First-principles data

Formula	Space group	System	Theory	Remark	Result
ZrRh intermetallic	Cmcm, orthorhombic	-	r²SCAN	-	adsorption energy of H by r2SCAN -0.82 eV; adsorption energy of S by r2SCAN -2.80 eV; adsorption energy of H less that of S by r2SCAN 1.99 eV
Cu3AsSe4	I-42m	(102) surface	r²SCAN	-	adsorption energy of H by r2SCAN -0.306 eV
zirconium titanium sulfide ZrTi2S	Cmcm, orthorhombic	(010) surface, slab: large	r²SCAN	-	adsorption energy of H by r2SCAN -1.29 eV; adsorption energy of OH by r2SCAN -2.641 eV; adsorption energy of H less that of OH by r2SCAN 1.35 eV
BaSn3 intermetallic	P6_3/mmc, hexagonal	(10-10) surface, slab: large	r²SCAN	-	adsorption energy of H by r2SCAN 0.31 eV
cerium magnesium silicide Ce2Mg6Si3	P-62m, hexagonal	(11-21) surface	r²SCAN	-	adsorption energy of H by r2SCAN -0.81 eV; adsorption energy of S by r2SCAN -2.95 eV; adsorption energy of H less that of S by r2SCAN 2.14 eV
HfZr intermetallic	P-6m2, hexagonal	-	r²SCAN	−1.25 eV on another face	adsorption energy of H by r2SCAN -0.80 eV
Fe5Al6 intermetallic	I4/mmm, tetragonal	(001) surface, slab: large	r²SCAN	-	adsorption energy of H by r2SCAN -0.14 eV; adsorption energy of N by r2SCAN -0.97 eV; adsorption energy of H less that of N by r2SCAN 0.823 eV
(111) Cu3Au-type ZrPt3 surface	-	slab: large	r²SCAN	-	adsorption energy of H by r2SCAN -0.69 eV; adsorption energy of CO by r2SCAN -1.784 eV; adsorption energy of H less that of CO by r2SCAN 1.09 eV
Zr4PTe5	C2/m	(100) surface	r²SCAN	-	adsorption energy of H by r2SCAN 0.66 eV
Zr3Ga2 intermetallic	P4/mbm, tetragonal	(211) surface	r²SCAN	-	adsorption energy of H by r2SCAN -1.25 eV
(11-20) NiAs-type niobium(II) sulfide surface	P6_3/mmc, hexagonal	slab: large	r²SCAN	-	adsorption energy of H by r2SCAN -0.59 eV
DyCdIn intermetallic	P-62m, hexagonal	(11-21) surface	r²SCAN	-	adsorption energy of H by r2SCAN -0.745 eV; adsorption energy of CO by r2SCAN -1.53 eV; adsorption energy of H less that of CO by r2SCAN 0.78 eV